Simulation summary

intermetallic Sc7Sn (Fm-3m, #225) by r²SCAN (remark: With all its spins parallel, the crystal lies 3.4 meV per spin above this order in r2SCAN, which is far less than in the model. So its spins don't follow the model, and none of these values can be relied on) -> Neel temperature 225 K, mean field temperature 295 K, Curie Weiss temperature 49 K, magnon bandwidth 172 meV, fastest magnon speed 30 km/s